Calculated properties

At the BEEF-vdW level, a neutral P monovacancy (V$_{\mathrm{P}}$) in Sc$_2$PAs (space group P6$_3$/mmc, hexagonal) (32-atom cell) shows a density of states within about 0.4 eV of the Fermi level of 0.317 states/eV per atom.
According to DFT (r2SCAN), Fe-site Co (Co$_{\mathrm{Fe}}$) in NiFe$_2$W (space group P4/mmm, tetragonal) (1 in 16) (remark: doubtful) has a density of states within about 0.4 eV of the Fermi level of 0.646 states/eV per atom, a spin polarisation near the Fermi level of -15.57 %, a net spin moment of the cell of 14.92 μB and a largest spin moment on one atom of 1.942 μB.
According to DFT (PBEsol), a (100) slab of Bi$_2$In$_8$Au (about 8 Å thick (on the ordered crystal's own axes), with Sn for the outermost In) has a mean distance to the nearest neighbour of 2.977 Å, a height between the outermost atoms of 7.134 Å and a distance from a replaced site to the nearest atom of the rest of the film of 3.107 Å.
At the DFT (r2SCAN) level, vanadium-site Cd (Cd$_{\mathrm{V}}$) in V$_2$MgO$_5$ (space group Cmcm, orthorhombic) (25% Cd) (remark: doubtful: the moment doesn't fit the electron count, so bands are partly filled on this k-mesh) shows a net spin moment of the cell of 1.147 μB and a largest spin moment on one atom of 0.701 μB.
According to optB88-vdW, neutral antisite Mg on the Ru sublattice (Mg$_{\mathrm{Ru}}$) in Ru$_2$MgGe$_2$ (space group P4/mbm, tetragonal) (30-atom cell, from the pure elements) (remark: doubtful: it includes the strain energy of another functional's geometry) has a formation energy of 1.2 eV.
At the r2SCAN+rVV10 level, neutral B at an interstitial site (B$_{\mathrm{i}}$) in Co$_5$Fe$_3$ (space group R-3m, rhombohedral) (32-atom cell, Fe-rich) shows a formation energy of 1.8 eV.
At the DFT-LDA level, neutral antisite Te on the Se sublattice (Te$_{\mathrm{Se}}$) (site 2 of 5) in Zn$_3$Cd$_3$Se$_5$Te (space group Cm, monoclinic) (36-atom cell, from the pure elements) (remark: doubtful: it includes the strain energy of another functional's geometry) shows a formation energy of 0.4 eV.
At the DFT (r2SCAN) level, Mo-site Bi (Bi$_{\mathrm{Mo}}$) (11-fold site) in Al$_4$Mo (space group Cm, monoclinic) (1 in 6) shows a substitution energy of 4.1 eV.
At the DFT (r2SCAN) level, AuUCsSe$_3$ (space group Cmcm, orthorhombic) shows a calculated band gap of 0.5 eV.
According to hybrid DFT (HSE06), the (1 1 0) surface plane of monoclinic TaCs2F2Br4 (space group C2/m) (thickness t = 18.3 Å) has a density of states within about 0.2 eV of the Fermi level of 0.514 states/eV per atom.
According to r2SCAN+rVV10, N-site O (O$_{\mathrm{N}}$) in VNCl$_4$ (space group P-1, triclinic) (1 in 6) (remark: doubtful: differences from other cells or methods may come from unequal k-meshes, smearings or other settings) has a largest spin moment on one atom of 0.840 μB.
At the hybrid DFT (HSE06) level, Bi$_2$Ni$_2$HfMg (space group I-42d, tetragonal) (remark: doubtful: it includes the strain energy of another functional's geometry) shows a formation energy of -0.5 eV per atom.
At the DFT-LDA level, a neutral Si monovacancy (v$_{\mathrm{Si}}$) (next to 2 Si, 2 Ti, 4 V and 3 Zr) in V$_4$Ti$_3$Zr$_3$Si$_6$ (space group Amm2, orthorhombic) (32-atom cell, from the pure elements) (remark: doubtful: it includes the strain energy of another functional's geometry) shows a formation energy of 4.2 eV.
At the DFT-LDA level, Se-site As (As$_{\mathrm{Se}}$) in Cd$_2$SeTe (space group Pmc2$_1$, orthorhombic) (1 in 8) shows a calculated widest gap near the Fermi level of 0.262 eV and a calculated gap between filled and empty levels of 0.000 eV.
At the SevenNet-l3i5 (machine-learned potential) level, a neutral Ge interstitial (Ge$_{\mathrm{i}}$) in Ge$_3$Si$_4$ (space group R-3m, rhombohedral) (42-atom cell, Si-rich) shows a formation energy of 3.0 eV.
According to PBE0, Te-site As (As$_{\mathrm{Te}}$) in GaInSTe (space group P-6m2, hexagonal) (1 in 8) has a calculated gap between filled and empty levels of 0.000 eV.
According to DFT (r2SCAN), a neutral N vacancy (next to 6 Ta) in Ta2NbN3 (space group P63/mmc) (48-atom cell) has a mean outward shift of the defect site's first shell of neighbours of 0.042 Å and a largest shift of a host atom of 0.043 Å.
According to PET-OMat-S (machine-learned potential), the (100) surface of Zn$_4$CdSeTe$_4$ (space group Imm2, orthorhombic) (6.4 Å film) has a surface energy of 0.3 J/m².
At the DFT (PBEsol) level, RuPb8 (space group P-62m) shows an elastic constant C33 of 65.97 GPa, an elastic constant C44 of 16.34 GPa, a highest zone-centre vibration of the computed cell of 142.1 cm⁻¹, a Poisson's ratio (Hill average) of 0.393, a longitudinal speed of sound in a polycrystal of 2.337 km/s and a transverse speed of sound in a polycrystal of 0.982 km/s.
According to hybrid DFT (HSE06), the (100) surface of CrNb$_2$TaN$_2$ (space group P4/nmm, tetragonal) (4.6 Å film) has a work function of 3.9 eV.
According to DFT (r2SCAN), a sheet of Hf2S2SeTe (space group Pm) (1 layer) has a calculated band gap of 0.2 eV.
At the hybrid DFT (HSE06) level, the (11-20) surface of NiBaF$_6$ (space group R-3m, rhombohedral) (3.7 Å film) shows a calculated smallest direct gap of 4.252 eV.
According to DFT-LDA, Zn-site Cu (Cu$_{\mathrm{Zn}}$) (site 3 of 4) in Zn$_2$SSe (space group Pmc2$_1$, orthorhombic) (1 in 16) (remark: doubtful: it includes the strain energy of another functional's geometry) has a substitution energy of 1.5 eV.
According to DFT (PBEsol), a (111) slab of ZrRb$_2$Br$_6$ (about 12 Å thick (on the ordered crystal's own axes), with Cs for the outermost Rb) has an ionization potential of 6.2 eV.